| Formula | Case | Method | Remark | Result |
|---|---|---|---|---|
| polar Pca2₁ HfO2 containing Sc on 6.25% of cation sites together with compensating O-site vacancies on 1.56% of O sites | (111) film, +3% biaxial strain, one Hf30Sc2O63 SQS | r2SCAN+rVV10 | - | Z*(Sc), mean 3.90 e; Z*(Hf), mean 5.17 e; Z*(O), mean -2.59 e |
| amorphous InGaZnO4 | O atom (bonded to 1 In, 2 Ga and 1 Zn; 3.23 Å from the defect) at an O vacancy (charge +2; the missing O was bonded to 3 In and 1 Ga; nearest metals Ga at 2.1 Å, In at 2.3 Å, In at 2.4 Å, In at 2.5 Å and Zn at 3.1 Å) | HSE06 on r2SCAN geometries | such values missed their lab check; a learned potential made the glass; includes a lasting rearrangement of the glass | ¹⁷O NMR quadrupolar coupling parameter C_Q 2.85 MHz |